Calculated properties

* (011̄2) Ca₃Ta₄N₈ surface (space group R3̄m): DFT-r2SCAN surface energy 1.04 J/m²
* HfO₂ (space group Pbcn): r2SCAN, Reuss's bound at 300 K Reuss bulk modulus at 300 K by r2SCAN 188.7 GPa [measured: HfO2 (PbCl2 type, Pnma): bulk modulus = 340 GPa]
* Hf₂Nb₂In (space group P4/nmm): DFT-PBEsol shear modulus 36 GPa, Young's modulus 99 GPa
* Fe(IO₃)₃ (space group P6₃): r2SCAN+U energy of formation -0.64 eV per atom